First-principles data

the second intermediate in the aqueous cleavage of the B-N bond of B(NH2)(OH)-NHB(NH2)2 (a cluster model of boron nitride) by F⁻ (3 further explicit waters, etchant at 1 mol/L, associative path; at this point: adduct) was studied in ωB97M-V/SMD//B3LYP-D4, where its Wiberg bond index (WBI) for the B-N bond to the departing group equals 0.60, its q<sub>IAO</sub>(central B) equals 0.88 e, its q<sub>IAO</sub>(leaving N) equals -0.75 e and its B-F Wiberg bond order (new bond) equals 0.68.
Within HSE06 + Boltzmann transport with a constant mean free path, A15 Nb<sub>3</sub>Rh (DFT-r2SCAN optimised crystal structure) (remark: the same calculation in r2SCAN missed its lab check) is found to have an apparent Hall density at T = 295 K based on the magnitude of the average R<sub>H</sub> of 4.93 ×10²² cm⁻³ and a Hall mobility per nm of mean free path at 295 K of 0.812 cm² V⁻¹ s⁻¹.
Within r2SCAN+rVV10, a surface Ru atom (bonded to 6 Al and 4 Ru, and to 2 C of the adsorbate; 0.2 Å above the adsorbate-free surface's top heavy atom; one of 2 alike) beside reacted Cr(CO)6 (split into C5CrO5 (on Al and Ru) and CO (on Al and Ru)) on bare RuAl(110) surface (areal coverage of 1.00 per square nanometer) (remark: other products may be lower) is found to have a d<sub>min</sub>(Ru–Al) of 2.58 Å, a longest Ru-Al bond distance of 2.74 Å, a smallest bond length d(Ru–Ru) of 2.93 Å, a longest Ru–Ru bond length of 3.12 Å, a min. Ru-C bond length (C in adsorbate) of 2.10 Å and a longest Ru–C bond length to the adsorbate of 2.21 Å.
polar orthorhombic (Pca21) HfO2 with B on 6.25% of the cation sites and compensating vacancies on 1.56% of the O sites (stress-free, one quasi-random Hf30B2O63 cell, uniform polarization reversal with the polar and spacer layers swapping roles) was studied in GGA-PBEsol (remark: the same calculation in r2SCAN+rVV10 missed its lab check; another path to the same state is lower; real films switch at far lower fields), where its E<sub>c</sub>,int from the path's maximum slope, forward direction equals 11.0 MV/cm and its backward-switching intrinsic E<sub>c</sub>, from the steepest gradient of the energy–polarization path equals 3.0 MV/cm.
The 11 O atoms (those within 4 Å of the defect) at an O vacancy (charge +2; the missing O was bonded to 1 In, 1 Ga and 2 Zn; nearest metals Zn at 2.0 Å, Zn at 2.3 Å, In at 2.6 Å, Ga at 2.9 Å and Ga at 3.2 Å) in amorphous In-Ga-Zn oxide (In:Ga:Zn = 5:1:3) was studied in r²SCAN (remark: not checked against measurements; a learned potential made the glass; includes a lasting rearrangement of the glass; without the cell's charged background, about 0.2 eV higher per unit of positive charge), where its average initial-state O 1s BE shift vs. the same atoms in the defect-free cell equals -0.06 eV.
a free-standing slab model of the anatase (I41/amd) TiO<sub>2</sub> (001) surface containing 6 cation layers (3 adsorbed NH<sub>3</sub> per face in a 2×2 cell (57 Å²)) was studied in r2SCAN+rVV10 (remark: not checked against measurements; sensitive to the arrangement of H), where its ECoN in cation layer 1 (numbered from the side with the higher vacuum level) equals 4.9, its ECoN in cation layer 2 (numbered from the side with the higher vacuum level) equals 5.9, its ECoN in cation layer 3 (numbered from the side with the higher vacuum level) equals 6.0, its ECoN in cation layer 4 (numbered from the side with the higher vacuum level) equals 6.0, its ECoN in cation layer 5 (numbered from the side with the higher vacuum level) equals 5.9 and its ECoN in cation layer 6 (numbered from the side with the higher vacuum level) equals 4.9.
Within rev-vdW-DF2//r2SCAN+rVV10, the removal of one surface atom as Ag(g) on initially bare Ag(100), after adsorbing 6.0 Cl per nm² (1.33 nm² cell) (remark: not checked against measurements; an upper bound) is found to have a ΔE<sub>removal</sub> at the most favorable site found, with any ligands drawn from the surface of 3.12 eV.
Within CCSD(T)//ωB97X-D3(BJ), gaseous Ge2H6 (name: digermane) is found to have a first vertical ionization energy of 10.38 eV.